Computed values

crystal	functional	remark	result
Pnma Bi2S3(100) on Fm-3m CeO2(110)	r2SCAN+rVV10	-	interfacial work of separation 0.52 J/m2; shortest distance across the interface 2.43 Å; interfacial dipole 1.28 eV
bixbyite-structured Sc2O3(110)/Fe(110) interface	r2SCAN+rVV10	this method failed a lab check: a work of adhesion's change between two substrates	interfacial work of separation 1.49 J/m2; interfacial work of adhesion (bounded above by 2γ of the metal) 1.49 J/m2; wetting angle θ 118 °
P2/c GdTaO4(001) on P4bm Ba2TiSi2O8(100)	r2SCAN+rVV10	-	interfacial work of separation 0.89 J/m2; shortest distance across the interface 2.15 Å; interfacial dipole 1.20 eV
Ibam SiS2(010) on I41/amd TiO2(112)	r2SCAN+rVV10	-	interfacial work of separation 0.26 J/m2; shortest distance across the interface 2.95 Å; interfacial dipole -0.50 eV